Q: What does PET-OMat-S (machine-learned potential) give for trigonal intermetallic Co5Pd4Ni in P3m1?
A: The formation energy per atom is 0.08 eV atom⁻¹.

Task: estimate the vdW-DF2 result for Ti2Sn in I4/mmm (remark: doubtful: it includes the strain energy of another functional's geometry).
Answer: formation energy per atom -0.04 eV atom⁻¹

Q: What does DFT (r2SCAN) give for tetragonal intermetallic Sc2AgGa in P4/mmm?
A: The formation energy per atom is -0.49 eV atom⁻¹.

Task: estimate the hybrid DFT (HSE06) result for tetragonal intermetallic MgZr2Pt in P4mm (remark: doubtful: it includes the strain energy of another functional's geometry).
Answer: formation energy per atom -0.60 eV atom⁻¹

Q: What does DFT-PBEsol give for monoclinic intermetallic ScZr2Au6 in C2/m?
A: The formation energy per atom is -0.67 eV atom⁻¹.

Task: estimate the DFT-PBEsol result for tetragonal Sr2ZnReO6 (strontium zinc rhenium oxide) in I4/m.
Answer: formation energy per atom -2.24 eV atom⁻¹

Task: estimate the OFR2 result for monoclinic intermetallic Ca8PtIn2 in C2/m (remark: doubtful: it includes the strain energy of another functional's geometry).
Answer: formation energy per atom -0.42 eV atom⁻¹

Task: estimate the DFT-PBEsol result for monoclinic ordered Ta0.5Nb0.5As in Pc.
Answer: formation energy per atom -0.69 eV atom⁻¹

Measurements on NaVO3 (C2/c) find a formation enthalpy of -1145 kJ/mol (monoclinic, 298 K).
Task: estimate the hybrid DFT (HSE06) result for alpha-NaVO3 in C2/c.
Answer: formation energy per atom -2.39 eV atom⁻¹

Q: What does DFT-PBEsol give for monoclinic ordered InP0.5Sb0.5 in C2?
A: The formation energy per atom is -0.11 eV atom⁻¹.

Q: What does PET-OMAD-S (machine-learned potential) give for orthorhombic Au3In5Sb (gold indium antimonide) in Imm2?
A: The formation energy per atom is -0.20 eV atom⁻¹.

Task: estimate the r²SCAN+rVV10 result for triclinic InCrBF6 in P1.
Answer: formation energy per atom -2.64 eV atom⁻¹

Task: estimate the SevenNet-0 (machine-learned potential) result for monoclinic intermetallic VCo4Ni in C2/m.
Answer: formation energy per atom -0.11 eV atom⁻¹

Q: What does r²SCAN+D3(BJ)-ATM give for Zr3TaSe8 in C2/m?
A: The formation energy per atom is -1.39 eV atom⁻¹.

Task: estimate the DFT-PBEsol result for tetragonal intermetallic Ni7Al in I4/mmm.
Answer: formation energy per atom -0.21 eV atom⁻¹

Q: What does PET-MAD-S 1.6 (machine-learned potential) give for tetragonal intermetallic Nb8Au in I4/mmm?
A: The formation energy per atom is -0.06 eV atom⁻¹.

Q: What does r²SCAN+D3(BJ) give for triclinic Bi4Sb2Se9 in P-1?
A: The formation energy per atom is -0.39 eV atom⁻¹.

Task: estimate the DFT-PBEsol result for tetragonal LiCu2TaS4 (lithium copper tantalum sulfide) in P-42m.
Answer: formation energy per atom -0.81 eV atom⁻¹

Q: What does PET-MAD-S 1.6 (machine-learned potential) give for tetragonal Fr2AgAuCl6 (francium silver gold chloride) in I4/mmm?
A: The formation energy per atom is -1.37 eV atom⁻¹.

Task: estimate the BEEF-vdW result for hexagonal MoNiP (molybdenum nickel phosphide) in P-62m.
Answer: formation energy per atom -0.55 eV atom⁻¹

Q: What does DFT-PBEsol give for monoclinic Mg2HgTe3 (magnesium mercury telluride) in Cc?
A: The formation energy per atom is -0.58 eV atom⁻¹.

Task: estimate the MACE-MPA-0 (machine-learned potential) result for rhombohedral intermetallic Sc4Co2Cu in R-3m.
Answer: formation energy per atom -0.24 eV atom⁻¹

Q: What does rev-vdW-DF2 give for triclinic K2RuOsO2Cl8 in P-1 (remark: doubtful: it relaxed to a cell whose proportions differ from the given one's by over 8%)?
A: The formation energy per atom is -1.17 eV atom⁻¹.

In experiments on YH3O3 (P63/m), the formation enthalpy is -1413 kJ/mol (298 K).
Task: estimate the DFT (r2SCAN) result for hexagonal YH3O3 in P63/m.
Answer: formation energy per atom -2.13 eV atom⁻¹